First-principles data

- HgNa3Cs in P21/m: DFT (r2SCAN) interband ε2 (0.5 eV) 35, interband ε2 (0.75 eV) 38, interband ε2 (1 eV) 24, interband ε2 (1.25 eV) 17, interband ε2 (1.5 eV) 12, interband ε2 (2 eV) 5.0
- Cu5Pd5Ca2 in Pmmm: DFT (r2SCAN) states at the Fermi level per eV per atom of its element (Ca 3d) 0.17, states at the Fermi level per eV per atom of its element (Pd 4d) 0.22, states at the Fermi level per eV per atom of its element (Cu 3d) 0.091
- SnInAu in Pnma: DFT (r2SCAN) mean Bader basin volume (Au) 26.0 Å³, mean Bader basin volume (In) 22.4 Å³, mean Bader basin volume (Sn) 24.7 Å³
- InGeTaS5 in P-1: DFT (r2SCAN) electron mass (at 2° from b) 0.20 m_e, electron mass (at 16° from a) 0.92 m_e, electron mass (at 4° from the normal to the ab plane) 4.5 m_e
- Ga8Pt6Ge in R-3: DFT (r2SCAN) calculated band gap 0.00 eV
- Al3RhFe2 in P4/mmm: DFT (r2SCAN) net moment 0.00 μB per atom
- GaInAu2Te4 in I-4: hybrid DFT (HSE06) calculated least direct gap 0.19 eV, calculated band gap with spin-orbit coupling 0.00 eV
- TbVO8Se2 in P21/m: r²SCAN shifted to the HSE06 gap (remark: 4f levels left out) onset of direct absorption at 1 per μm 2.75 eV, calculated onset above band gap 0.00 eV, onset of direct absorption at 10 per μm 3.17 eV, direct absorption at 589 nm 0.00 per μm, efficiency of an ideal solar cell 0.5 μm thick by direct absorption 7.8 %